{"compound": "Li₂HgSnS₂Se₂", "space_group": "Fmm2", "method": "DFT-LDA", "remark": "without LO-TO splitting", "ω_max(Γ) [cm^-1]": 451}
{"compound": "SrNiZnSi", "space_group": "R3m", "method": "SevenNet-l3i5 (machine-learned potential)", "remark": "without LO-TO splitting", "ω_max(Γ) [cm^-1]": 309}
{"compound": "Cu₂MoO₄", "space_group": "C2/c", "method": "PET-OMat-S+D3(BJ) (machine-learned potential)", "remark": "without LO-TO splitting", "ω_max(Γ) [cm^-1]": 864}
{"compound": "Hf4C2TeSe", "space_group": "P-6m2", "method": "SevenNet-l3i5 (machine-learned potential)", "remark": "without LO-TO splitting", "ω_max(Γ) [cm^-1]": 592}
{"compound": "HgBr₂", "space_group": "Cmc2₁", "system": "pressure: 3 GPa", "method": "r²SCAN+D3(BJ)", "remark": "doubtful; without LO-TO splitting", "ω_max(Γ) [cm^-1]": 167}
{"compound": "PdNi2SnIn6", "space_group": "Pm", "method": "SevenNet-0 (machine-learned potential)", "remark": "doubtful: it relaxed to a cell whose proportions differ from the given one's by over 8%; without LO-TO splitting", "ω_max(Γ) [cm^-1]": 196}
{"compound": "BaSrTl₂I₆", "space_group": "R3", "method": "PET-MAD-S 1.6+D3(BJ) (machine-learned potential)", "remark": "without LO-TO splitting", "ω_max(Γ) [cm^-1]": 122}
{"compound": "W2Nb3Ni", "space_group": "Pmmm", "method": "PET-OMat-S (machine-learned potential)", "remark": "without LO-TO splitting", "ω_max(Γ) [cm^-1]": 215}